DFT results

Within DFT-LDA, Li₄SiGe₃O₁₀ (P1) is found to have a volume per atom of 11.8 Å^3/atom.

Within DFT (r2SCAN), SrZn2Sb2 (P-3m1) (remark: doubtful) is found to have a N(E) within ~0.2 eV of EF of 0.018 states/eV per atom.

Within PET-OMat-S (machine-learned potential), In7Mo (Im-3m) (remark: not the ground state; doubtful: the cell and its end members may not have kept one structure) is found to have a ΔE_mix vs. Im3̄m Mo and Im3̄m In of 299.4 meV atom⁻¹.

A sheet of 3R-MoS2 (R3m) (1 layer) was studied in non-SCC DFTB+LJ (tight binding), where its effective mass of electrons equals 0.61 m0.

Within DFT (PBE), a neutral chlorine-site vacancy (4-fold site) in KSn₂Cl₅ (Fmmm) (cell size N_atoms = 32) (remark: doubtful: the cell's symmetry or starting geometry may have kept it from a lower structure) is found to have a total spin moment per cell of 1 μ_B and a highest spin magnetic moment among all atomic sites of 0.065 μ_B.

Within DFT (r2SCAN), the (100) surface of Ni₂Cu₅ (C2/m) (4.1 Å slab) is found to have a surface energy of 2.01 J/m^2.

Within DFT (PBE), a substitutional copper impurity at the lead site in ScPb₂TaO₆ (Amm2) (1 out of 8) (remark: doubtful) is found to have a computed largest energy gap near the Fermi level of 1.497 eV.

Within optB88-vdW, the (001) surface of ordered Ge₀.₅Si₀.₅O₂ (P2₁) (14.3 Å slab) is found to have an electron affinity of 5.69 eV.